When BaSrMgZnN (Pmmm) (1 + 1 superlattice) is calculated with r²SCAN, the average volume per atom is 26 A^3/atom.

When trigonal Co2ZrLaGe2 (P-3m1, trigonal) is calculated with HSE06, the calculated electronic band gap is 0.0 eV.

When orthorhombic Cr4TiHf (Pmma, orthorhombic) (2 + 2 superlattice) is calculated with PBEsol, the density of states within about 0.4 eV of the Fermi energy is 0.699 states/eV per atom, the Voigt–Reuss–Hill shear modulus is 72.50 GPa, the Hill Young's modulus EH is 194.9 GPa, the ν (Hill average) is 0.344, the isotropic aggregate VP is 5.890 km/s and the aggregate shear-wave velocity VS is 2.870 km/s.

We ran PBEsol on orthorhombic Ce3CaSe4 (Cmmm, orthorhombic) and found that its magnetic moment per atom is 0.4 μB per atom.